Sr3MgZn [Cmcm]
functional: DFT (r2SCAN)
elastic modulus c11: 38.3 GPa
elastic modulus c12: 12.4 GPa
elastic modulus c13: 7.0 GPa
elastic modulus c22: 30.8 GPa
elastic modulus c23: 12.3 GPa
elastic modulus c33: 38.3 GPa